Simulation summary

* cubic Co7V in Fm-3m: Meep, on r²SCAN extinction ratio of the wire grid at 365 nm 34.6 dB, wire-grid polarizer transmittance at 365 nm 70 %
* rhombohedral BiLuO3 in R3c: Boltzmann equation in r²SCAN proportion of κL due to wave-like phonon tunnelling at 300 K (Boltzmann equation, r2SCAN) 10.60 %, lattice thermal conductivity anisotropy ratio κ_max/κ_min at 300 K (BTE, r2SCAN) 1.01, lattice thermal conductivity along the least conductive direction at 300 K (BTE, r2SCAN) 3.47 W/(m·K), average frequency-normalised phonon linewidth at 300 K (Boltzmann transport, r2SCAN) 4.10 %, κl,avg at T = 300 K (r²SCAN) 3.48 W/(m·K)
* tetragonal Ga2CuAsSe2 in I-4m2: r2SCAN D_calc 5.45 g/cm³, E_compound − E_competing phases 12 meV atom⁻¹, cohesive energy 3.44 eV per atom
* YGa3N4 in Cm, (10-1) surface: r2SCAN γ_surf 1.31 J m⁻²
* monoclinic Bi5KS8 in Cm: HSE06 with spin-orbit coupling where it matters, averaged at 300 K, over all directions average hole effective mass (HSE06) 1.11 m_e
* Ca3Cu2Ge3 in Cmcm: r²SCAN, for the best-conducting or the mean polarisation (remark: above a zero of ε1 at 1.29 eV that is too damped to count) ħω_p of the lowest plasmon (most conductive polarisation or polarisation average) 13.95 eV
* triclinic Ta4CaO10 in P1: HSE06 theoretical E_gap 1.05 eV
* hexagonal Zn5Ca in P6/mmm: anisotropic Eliashberg theory in r²SCAN anisotropic Eliashberg Tc (r2SCAN) 0.5 K
* cubic Ni6MnGe in Fm-3m: r2SCAN net magnetic moment μ 0.80 μB per atom
* As4S4 in C2/c, (110) surface: r²SCAN+rVV10 ionisation energy 5.75 eV
* orthorhombic YF3: r2SCAN phonon thermal conductivity κph in the direction where it is highest, from the Boltzmann equation with r2SCAN at 300 K 4.99 W/(m·K)
* Nb6InSb in Pm-3, (211) surface: r2SCAN WF 3.94 eV
* cubic PtSrSi in P2_13: r²SCAN+rVV10 mean atomic volume 22.8 Å³/atom
* 3R-CuLaO2: Boltzmann equation in the hybrid HSE06 ratio of coherences' conductivity κC to total lattice thermal conductivity at 300 K (Boltzmann equation, HSE06) 0.81 %, HSE06 Boltzmann-transport lattice thermal conductivity anisotropy (highest/lowest direction) at 300 K 1.69, smallest principal value of the HSE06 BTE lattice thermal conductivity tensor at 300 K 14.33 W/(m·K), mean relative phonon linewidth at 300 K (HSE06) 2.7 %, directionally averaged HSE06 κL at 300 K 17.65 W/(m·K)
* trigonal MnSrSeO6 in P312: r²SCAN+U shear modulus 59 GPa, tensile modulus 152 GPa
* monoclinic InSbTe4 in C2/m: vdW-DF-cx formation energy -0.10 eV per atom
* trigonal RhLaTeO6 in P-31c, temperature: 300, mass of: La, mass: 24.3: Boltzmann equation in r²SCAN, with La's mass set to 24.3 directionally averaged κL at 300 K from the r2SCAN phonon BTE with one element's mass altered 12.02 W/(m·K), lattice thermal conductivity along the most conductive direction at 300 K (BTE, r2SCAN, atomic mass of one element changed) 14.14 W/(m·K), r2SCAN BTE phonon thermal conductivity κph in the direction of poorest heat conduction at 300 K, with one element assigned a different mass 7.78 W/(m·K), κ_lat anisotropy ratio (max/min) at 300 K from the r2SCAN phonon BTE with mass substitution on a single element 1.82, mean phonon thermal conductivity of the isotopically pure crystal at 300 K from the Boltzmann transport equation in r2SCAN, with the mass of one element altered 12.11 W/(m·K), average phonon linewidth-to-frequency ratio at 300 K from the r2SCAN Boltzmann transport equation with the mass of one element modified 1.07 %
* trigonal ordered Sr0.5Ca0.5Si2 in P-3m1: r2SCAN Fermi velocity (RMS average) 6.70 10⁵ m/s, ħω_p,a 3.14 eV, intraband plasma frequency for b-axis polarisation 3.14 eV, plasma frequency along the c axis 2.33 eV
* orthorhombic AlLa3Se6 in Cmc2_1: r²SCANh net magnetic moment μ 0.00 μB per atom
* monoclinic Mg3TeSe2 in Cc, temperature: 300, grain: 20, mass of: Mg, mass: 79.0: Boltzmann equation in r²SCAN, with Mg's mass set to 79 directionally averaged κL at 300 K from the r2SCAN phonon BTE with one element's mass altered 7.53 W/(m·K), lattice thermal conductivity along the most conductive direction at 300 K (BTE, r2SCAN, atomic mass of one element changed) 8.02 W/(m·K), r2SCAN BTE phonon thermal conductivity κph in the direction of poorest heat conduction at 300 K, with one element assigned a different mass 6.95 W/(m·K), κ_lat anisotropy ratio (max/min) at 300 K from the r2SCAN phonon BTE with mass substitution on a single element 1.15, mean phonon thermal conductivity of the isotopically pure crystal at 300 K from the Boltzmann transport equation in r2SCAN, with the mass of one element altered 7.83 W/(m·K), average phonon linewidth-to-frequency ratio at 300 K from the r2SCAN Boltzmann transport equation with the mass of one element modified 0.91 %
* trigonal RbScS2O8 in P-3m1: HSE06 theoretical minimum vertical gap between the valence and conduction bands 6.24 eV
* fcc Ca in Fm-3m: phonons alone in r²SCAN, at 300 K electron mean free path λ at 300 K (r2SCAN) 21.8 nm
* tetragonal PtPb2O4(1 1 0) in P4_2/mbc: r2SCAN ionisation energy 3.63 eV
* orthorhombic Zn3TeS2 in Imm2: r2SCAN formation energy -0.80 eV per atom